First-principles data

ordered Ga₀.₇₅Al₀.₂₅N (P3m1), Al_Ga⁰ center (site 3 of 3), pure-element reservoirs, 32-atom supercell | SCAN (remark: doubtful: it includes the strain energy of another functional's geometry) | ΔEf -2.30 eV